How well do first-principles methods describe fcc Ca (Fm-3m)?

### Cohesive energy
| source | value | notes |
|---|---|---|
| r2SCAN meta-GGA | 2.08 eV/atom | calculated |
| r2SCAN+rVV10 | 2.21 eV/atom | calculated |
| expt. | 1.825 eV per atom | 0 K |
| expt. | 42.1 kcal/mol, or 1.83 eV per atom | 0 K |
| expt. | 178 kJ/mol, or 1.84 eV per atom | heat of atomization |
| expt. | 177.8 kJ/mol, or 1.843 eV per atom | standard enthalpy of atomization |

### Debye temperature
| source | value | notes |
|---|---|---|
| MS2 | 231 K | calculated |
| BLYP | 186 K | calculated |
| HSE06 hybrid DFT | 239 K | calculated |
| PBE0 | 256 K | calculated |
| PET-OMAD-S (machine-learned potential) | 217.8 K | calculated |
| DFT (PBEsol) | 214.8 K | calculated |
| DFT-LDA | 207.9 K | calculated |
| OFR2 | 227 K | calculated |
| r2SCAN meta-GGA | 228 K | calculated |
| r2SCAN+D3(BJ) | 238.6 K | calculated |
| PET-MAD-S 1.6 (machine-learned potential) | 249.3 K | calculated |
| r2SCAN+D3 | 219 K | calculated |
| vdW-DF-cx | 209 K | calculated |
| MACE-MPA-0 (machine-learned potential) | 195.1 K | calculated |
| expt. | 230 K | fcc |
| expt. | 226 K | calorimetric, fitted to heat capacity curve |

### Young's modulus
| source | value | notes |
|---|---|---|
| r2SCANh | 25.5 GPa | calculated |
| DFT-LDA | 20.35 GPa | calculated |
| MS2 | 25.9 GPa | calculated |
| r2SCAN meta-GGA | 23.1 GPa | calculated |
| r2SCAN+rVV10 | 23.3 GPa | calculated |
| HSEsol | 25.2 GPa | calculated |
| r2SCAN0 | 28.6 GPa | calculated |
| HSE06 hybrid DFT | 24.8 GPa | calculated |
| rev-vdW-DF2 | 19.4 GPa | calculated |
| DFT (PBEsol) | 21.07 GPa | calculated |
| DFT (PBE) | 21.39 GPa | calculated |
| PBE0 | 28.1 GPa | calculated |
| r2SCAN+D4 | 23.4 GPa | calculated |
| revPBE | 21.2 GPa | calculated |
| expt. | 21 GPa | fcc |
| expt. | 20 GPa | fcc |
| expt. | 19.52 GPa | fcc (A1), 348 K |